First-principles data

## Zn₅HgSe₆ in P3m1, No. 156
r2SCAN+rVV10 results
conduction-band effective mass: 0.10 m_e

## bct indium metal, uniaxial strain ∥ [001]: -1%
HSE06 results
theoretical E_gap: 0.0 eV
observed: unstrained In (I4/mmm): band gap = 0 eV (a metal, no gap)

## Cu₂Te₂S in C2/m, No. 12, -3% (001) biaxial strain
HSE06 results
mean atomic volume: 22 A^3/atom

## Sr2ZnCdO2Te2 in Cm
PBEsol results
lowest optical-branch frequency at the BZ center (negative for an imaginary mode): 30.32 cm⁻¹
mean clamped-ion dielectric constant: 6.089
zero-frequency electronic refractive index (directional average): 2.467

## Co₂CsP₂ in I4/mmm, No. 139
PBEsol+DMFT results
maximum dynamically screened moment of a d shell in the paramagnetic state: 0.092 μB
largest unscreened (instantaneous) d-shell local moment: 1.398 μB
quasiparticle mass enhancement: 1.238

## K₄H₂ClBr in P2/m, No. 10
LDA results
conduction-band effective mass: 0.46 m_e

## HfTi5N6 in P-6m2
HISS results
mean atomic volume: 10 A^3/atom

## VZrTi₂Ge₂ in P-4m2, No. 115
PBEsol results
mean atomic volume: 16 A^3/atom

## ordered Mg₀.₅Zn₀.₅O in Pmmn, No. 59, +1% (100) biaxial strain
PBEsol results
energy difference ΔE with respect to the unstrained lattice: 1.870 meV atom⁻¹
average in-plane stress (tensile positive): 3.373 GPa

## LiZrRhGe in F-43m
PBEsol+DMFT results
maximum dynamically screened moment of a d shell in the paramagnetic state: 0.036 μB
largest unscreened (instantaneous) d-shell local moment: 1.206 μB

## Cd₂YSbO₆ in R3, No. 146, shear strain of +1.5% between the [0001] and [11-20] directions
HSE06 results
theoretical E_gap: 3.5 eV

## Al₂GaIn₂As₅ in I-4m2, No. 119
PET-OMAD-S (machine-learned potential) results
mean atomic volume: 25 A^3/atom

## LiAu₃ in P4/mmm, No. 123, using the Au₃Zn cell parameters
BEEF-vdW results
density of states within about 0.2 eV of the Fermi energy: 0.287 states/eV per atom

## antiperovskite ZnCu₃N
HSE06 results
remark: doubtful: it includes the strain energy of another functional's geometry
formation energy from the elements: 0.3 eV per atom

## scheelite-type lanthanum orthoarsenate
MACE-MPA-0+D3(BJ) (machine-learned potential) results
formation energy from the elements: -2.6 eV per atom
observed: LaAsO4 (P21/c): formation enthalpy = -2.6894 eV/atom (298 K)

## Ni₅Zr in Cmmm, No. 65, under uniaxial strain of +1.6% in the [010] direction, other dimensions fixed
PBEsol results
lowest optical-branch frequency at the BZ center (negative for an imaginary mode): 135.0 cm⁻¹

## Sn₃FeRe₂ in Cmmm, No. 65
SevenNet-0 (machine-learned potential) results
lowest optical-branch frequency at the BZ center (negative for an imaginary mode): -49.45 cm⁻¹

## WTaV₂Ge₈ in P-1, No. 2
LDA results
density of states within about 0.4 eV of the Fermi energy: 0.371 states/eV per atom

## SrTiF₆ (strontium fluorotitanate) in Fm-3m, No. 225
LAK results
remark: doubtful: it includes the strain energy of another functional's geometry
formation energy from the elements: -4.0 eV per atom

## Ti₃Pb₂O₈ in C2/m, No. 12, +1.5% (010) biaxial strain, out-of-plane dimension fixed
HSE06 results
theoretical direct gap Eg,dir: 3.170 eV

## LaScIr in P4/nmm
PBEsol results
mean atomic volume: 23 A^3/atom

## Hg₂Cd₃Se₄Te in Cm, No. 8
Stillinger-Weber (force field) results
mean atomic volume: 29 A^3/atom

## AlGa₃PAs₃ in Amm2, No. 38, +0.75% (001) biaxial strain
r²SCAN results
remark: without LO-TO splitting
highest-frequency Γ mode without LO–TO splitting: 376 cm⁻¹

## TiSiO₄ (titanium orthosilicate) in Cmmm, No. 65, under 10 GPa pressure
r²SCAN results
maximum first-shell bond length around silicon: 1.793 angstrom
volume change: -3.405 %

## SrCu in R-3m, -3% uniaxial strain along [0001]
SevenNet-l3i5 (machine-learned potential) results
mean atomic volume: 31 A^3/atom

## Ni2Li in P-3m1
r2SCAN+rVV10 results
mean atomic volume: 11 A^3/atom

## AuMg₅ in P4/mmm, No. 123
HSE06 results
density of states within about 0.2 eV of the Fermi energy: 0.353 states/eV per atom

## In₅PdCa in P4/mmm, No. 123
optPBE-vdW results
density of states within about 0.2 eV of the Fermi energy: 0.387 states/eV per atom

## MnO (manganese monoxide) in P6₃mc, No. 186
TASK results
remark: not the ground state
magnetic moment per atom: 2.5 μB per atom

## HfCoNiSi2 in I-4m2
r2SCAN+rVV10 results
magnetic moment per atom: 0.2 μB per atom

## 1T-titanium(IV) telluride in P-3m1, No. 164, shear strain of +3% between the [1-100] and [11-20] directions
LDA results
lowest optical-branch frequency at the BZ center (negative for an imaginary mode): 102.7 cm⁻¹

## GaTlCdSe₂Te₂ in C2, No. 5
r²SCAN results
hole effective mass mh* harmonically averaged over directions: 0.236 m_e